First-principles data

We ran DD-PBE0 on HSE06 geometries on a nearest-neighbor Pt_Si–Al_Si pair in diamond cubic silicon in Fd-3m (charge 0, spin 1/2, about C1 symmetry, nucleus: Si with 3 Si at 2.34 to 2.36 Å and 1 Pt at 2.35 Å, with the most spin) and found that its net spin within the atom's Voronoi cell is 0.182 electrons.